First-principles data

Within r2SCAN+rVV10, a Si atom (in Cl5Si2; bonded to 3 Cl and Si) of the adsorbed product of the step O-H* + Si2Cl6 → O-Si(SiCl3)Cl2* + HCl (SiCl3 = trichlorosilyl) on hydroxylated monoclinic HfO2(001), with 7.6 bridging OH per nm² (coverage 0.95 per nm²) (remark: the product may have lower forms) is found to have a distance from Si to its nearest bonded Cl neighbour of 2.04 Å, a maximum bond distance r_max(Si–Cl) of 2.15 Å, a d(Si–Si) of 2.39 Å and a Δz above the uppermost heavy atom of the adsorbate-free surface of 2.4 Å.

Within r2SCAN+rVV10, a Si atom (in Cl4Si2; bonded to 3 Cl and Si) of the adsorbed product of the step N-Si(SiCl3)Cl2* + H → N-Si(SiCl3)Cl* + HCl (earlier: Si2Cl6 binds at N-H and loses Cl as HCl; SiCl3 = trichlorosilyl) on (0001)-oriented β-Si3N4 with surface concentrations of 6.0 × 10¹⁴ NH2/cm² and 6.0 × 10¹⁴ NH/cm² (adsorbed at a surface density of 0.67 × 10¹⁴ per cm²) (remark: the product may have lower forms) is found to have a distance from Si to its nearest bonded Cl neighbour of 2.04 Å, a maximum bond distance r_max(Si–Cl) of 2.06 Å, a d(Si–Si) of 2.36 Å and a Δz above the uppermost heavy atom of the adsorbate-free surface of 3.1 Å.